- MgTi₄N₄ (space group I4/m, tetragonal), spin-orbit: if heavy: r²SCAN resistivity at 300 K of a square wire 8 nm wide in r2SCAN, with any correction for spin-orbit coupling 16.1 μΩ cm
- CaZn₉Si₂ (space group I4₁/amd, tetragonal): linear response in PBEsol electron-phonon coupling λ 0.78
- PtSiP₄ (space group P2₁/c, monoclinic), (010)-oriented surface: r²SCAN surface energy 1.03 J/m²
- Li2SnSe2Cl2 (space group R-3m): r²SCAN volume 24.2 Å³ per atom
- GeSiTe₂ (space group R3m, rhombohedral): r²SCAN volume 26.8 Å³ per atom
- Ba₉Mn₇O₂₀ (space group C2/c, monoclinic): r²SCAN largest atomic moment 4.02 μB, magnetisation 0.00 T, lead of parallel spins over the best other order -132 meV per magnetic atom
- Tl₂PbVO₄ (space group P2₁/m, monoclinic): r²SCAN+U bulk modulus 21 GPa
- HgWS₂ (space group P3̄m1, trigonal), temperature: 300, doping: 20: r²SCAN with spin-orbit coupling conductivity mass with 10²⁰ electrons per cm³ at 300 K 0.56 mₑ, peak power factor with electrons at 300 K for 10 fs 58.5 μW/(cm K²), peak power factor with electrons at 300 K for 10 fs along the best axis 80.3 μW/(cm K²), conductivity mass with 10²⁰ holes per cm³ at 300 K 0.43 mₑ, peak power factor with holes at 300 K for 10 fs 19.2 μW/(cm K²), peak power factor with holes at 300 K for 10 fs along the best axis 28.7 μW/(cm K²)
- KCaBr₅ (space group Pnma, orthorhombic): HSEsol calculated band gap 2.75 eV
- NaAgIn2Se4 (space group R-3m), temperature: 600, bands: hse06, carriers: holes, doping: 19: strained cells' stresses (r²SCAN+rVV10) longitudinal modulus, as AMSET was given it 92 GPa
- Pd₃BH (space group R3c, rhombohedral): linear response in LDA largest Stoner factor 0.26
- LiMgAlF₆ (space group P3̄1c, trigonal), temperature: 300: Boltzmann equation in r²SCAN mean lattice thermal conductivity in r2SCAN at 300 K 7.5 W/(m K), lattice thermal conductivity in its worst direction at 300 K by the Boltzmann equation in r2SCAN 7.43 W/(m K), ratio of the best direction's lattice thermal conductivity to the worst's at 300 K by the Boltzmann equation in r2SCAN 1.02, mean width of the phonons, as a share of their frequency, at 300 K by the Boltzmann equation in r2SCAN 1.90 %, share of the lattice thermal conductivity that is tunnelling between modes at 300 K by the Boltzmann equation in r2SCAN 10.00 %